DFT results

Calculations on a carbon substitutional on nitrogen in InAl2NP2 [I-4m2] (1 out of 5) with DFT (r2SCAN) yield a theoretical largest energy gap near the Fermi level of 0.502 eV and a theoretical ε(lowest unoccupied) − ε(highest occupied) of 0.502 eV.
With hybrid DFT (HSE06), we obtain for In substituting for Zn in Ba2ZnBi2 [C2/c] (1 in 6) a theoretical largest energy gap near the Fermi level of 0.376 eV and a theoretical ε(lowest unoccupied) − ε(highest occupied) of 0.000 eV.
Calculations on Cs2CdNiF6 [Fm-3m] with GW (G0W0@r2SCAN) (remark: not the ground state) yield a theoretical largest energy gap near the Fermi level of 5.690 eV and a theoretical ε(lowest unoccupied) − ε(highest occupied) of 5.690 eV.
Calculations on a palladium substitutional on copper in wurtzite-stannite Cu2HgSiSe4 (1 out of 8) with hybrid DFT (HSE06) yield a theoretical largest energy gap near the Fermi level of 0.547 eV and a theoretical ε(lowest unoccupied) − ε(highest occupied) of 0.000 eV.
Calculations on a lead substitutional on strontium in Ba2SrB2O6 [R-3m] (1 out of 4) with PBEsol0 yield a theoretical largest energy gap near the Fermi level of 5.439 eV and a theoretical ε(lowest unoccupied) − ε(highest occupied) of 5.439 eV.
With WC, we obtain for ordered BeHg0.5Zn0.5Se2 [Cm] a theoretical largest energy gap near the Fermi level of 1.014 eV and a theoretical ε(lowest unoccupied) − ε(highest occupied) of 1.014 eV.
Calculations on a tin substitutional on indium (site 2 of 2) in In2GaAl3As6 [P3m1] (1 out of 8) with mBEEF (remark: doubtful) yield a theoretical largest energy gap near the Fermi level of 0.622 eV.
With hybrid DFT (HSE06), we obtain for a manganese substitutional on molybdenum (4-fold site) in β′-molybdic anhydride [P21/c] (1 out of 8) (remark: doubtful) a theoretical largest energy gap near the Fermi level of 1.864 eV. As measured, undoped MoO3 (Pnma) has an optical gap of 3.05 eV (direct edge, optical spectra).
Calculations on a gallium substitutional on boron (site 2 of 2) in Al2B3N5 [Imm2] (1 out of 15) with HISS yield a theoretical largest energy gap near the Fermi level of 5.284 eV and a theoretical ε(lowest unoccupied) − ε(highest occupied) of 5.284 eV.
Calculations on Zn substituting for Fe (site 1 of 3) in W2Fe3Al2 [R3m] (1 in 12) with hybrid DFT (HSE06) yield a theoretical largest energy gap near the Fermi level of 0.381 eV and a theoretical ε(lowest unoccupied) − ε(highest occupied) of 0.000 eV.
Calculations on neutral antisite sulfur on the selenium sublattice (site 1 of 2) in Pb7S4Se3 [C2/m] (42 atoms per supercell) with HSEsol yield a theoretical largest energy gap near the Fermi level of 0.716 eV and a theoretical ε(lowest unoccupied) − ε(highest occupied) of 0.716 eV.
Calculations on Sr substituting for Ba (6-fold site) in Ba3MoO6 [C2/m] (1 in 12) with HISS yield a theoretical largest energy gap near the Fermi level of 3.962 eV and a theoretical ε(lowest unoccupied) − ε(highest occupied) of 3.962 eV.
Calculations on a neutral Sb vacancy in Al4As3Sb [I212121] (32-atom cell) with hybrid DFT (HSE06) (remark: doubtful) yield a theoretical largest energy gap near the Fermi level of 0.285 eV.
With hybrid DFT (HSE06), we obtain for a sulfur substitutional on bromine in anti-K2NiF4-type K4OBr2 (1 out of 10) a theoretical largest energy gap near the Fermi level of 2.144 eV, a theoretical ε(lowest unoccupied) − ε(highest occupied) of 0.000 eV, a total spin moment m_s of the cell of 1 μ_B and a largest on-site spin moment of 0.235 μ_B.
With LC-ωPBE, we obtain for K4AgAuP2 [C2/m] a theoretical largest energy gap near the Fermi level of 5.678 eV and a theoretical ε(lowest unoccupied) − ε(highest occupied) of 5.678 eV.
Calculations on ramsdellite titanium(IV) oxide [Pnma] with r2SCAN0 yield a theoretical largest energy gap near the Fermi level of 5.218 eV and a theoretical ε(lowest unoccupied) − ε(highest occupied) of 5.218 eV. As measured, TiO2 (phase not stated) has a band gap of 3.05 eV (above 800 K).
With HSE06+D3(BJ), we obtain for a zirconium substitutional on tin in Hf2SnSSe5 [P3m1] (1 out of 4) a theoretical largest energy gap near the Fermi level of 0.658 eV and a theoretical ε(lowest unoccupied) − ε(highest occupied) of 0.658 eV.
Calculations on Co substituting for Zr in ZrGeO4 [I41/a] (10% Co) with DD-r2SCANH yield a theoretical largest energy gap near the Fermi level of 3.391 eV, a theoretical ε(lowest unoccupied) − ε(highest occupied) of 2.644 eV, a total spin moment m_s of the cell of 5 μ_B and a largest on-site spin moment of 3.424 μ_B.
With DFT (PBEsol), we obtain for a neutral selenium vacancy (next to 2 Cd, 1 Mg and 1 Zn) in ordered Mg0.375Cd0.375Zn0.25Se [P-4] (32 atoms per supercell) a theoretical largest energy gap near the Fermi level of 1.551 eV and a theoretical ε(lowest unoccupied) − ε(highest occupied) of 1.551 eV.
With DD-RSH-CAM, we obtain for a hafnium substitutional on lutetium in M-type lutetium orthotantalate [C2/c] (1 out of 4) a theoretical largest energy gap near the Fermi level of 4.127 eV, a theoretical ε(lowest unoccupied) − ε(highest occupied) of 2.252 eV, a total spin moment m_s of the cell of 1 μ_B and a largest on-site spin moment of 0.724 μ_B.
Calculations on calcite-type FeBO3 [R-3c] with hybrid DFT (HSE06) yield a theoretical largest energy gap near the Fermi level of 3.593 eV, a theoretical ε(lowest unoccupied) − ε(highest occupied) of 3.593 eV and a largest on-site spin moment of 4.244 μ_B. As measured, FeBO3 (R-3c) has an ordered moment of 4.7 μB (for Fe, 77 K).
With HISS, we obtain for an indium substitutional on magnesium in MgVO3 [Cmcm] (1 out of 6) a theoretical largest energy gap near the Fermi level of 3.233 eV, a theoretical ε(lowest unoccupied) − ε(highest occupied) of 1.280 eV, a total spin moment m_s of the cell of 7 μ_B and a largest on-site spin moment of 1.006 μ_B.
With DFT (PBEsol), we obtain for an arsenic substitutional on selenium in magnesium selenide [P42/mnm] (1 out of 16) a theoretical largest energy gap near the Fermi level of 1.624 eV and a theoretical ε(lowest unoccupied) − ε(highest occupied) of 0.424 eV. Experimentally, undoped MgSe (zinc blende, F-43m) has a band gap of 4.05 eV (300 K).
With hybrid DFT (HSE06), we obtain for a nitrogen substitutional on sulfur in ordered KLiS0.5Se0.5 [P4mm] (1 out of 4) a theoretical largest energy gap near the Fermi level of 2.013 eV, a theoretical ε(lowest unoccupied) − ε(highest occupied) of 2.013 eV, a total spin moment m_s of the cell of 1 μ_B and a largest on-site spin moment of 0.709 μ_B.